Simulation summary

| crystal | space group | case | method | remark | ⁹¹Zr isotropic hyperfine coupling constant [MHz] |
|---|---|---|---|---|---|
| m-zirconium dioxide | - | substitutional La on the Zr site complexed with a vacancy on the O sublattice, charge -2, spin 1/2, on the O site with 3 Zr at a mean 2.09 Å, about C1 symmetry, nucleus: Zr with 7 O at 2.06 to 2.26 Å, 3.55 Å from the atom with the most spin | hybrid DFT (HSE06) | hardly checked against measurements for such a metal; much of the isotropic part may be the PAW potential's error; the isotropic part is numerically unsure by about 3 MHz; the orbital term is left out, and may be large; the isotropic part lacks core polarization | -7.19 |
| ordered Hf$_{0.5}$Zr$_{0.5}$O$_{2}$ | Pc, monoclinic | substitutional W on the Hf site complexed with a vacancy on the Hf sublattice, polar orthorhombic phase, Hf and Zr in alternate (001) planes, charge -1, spin 1/2, about C1 symmetry, nucleus: Zr with 7 O at 2.03 to 2.30 Å, 4.17 Å from the atom with the most spin | PBEsol on HSE06 geometries | this charge is never the stable one; the isotropic part is numerically unsure by about 3 MHz; the isotropic part lacks core polarization | -17.0 |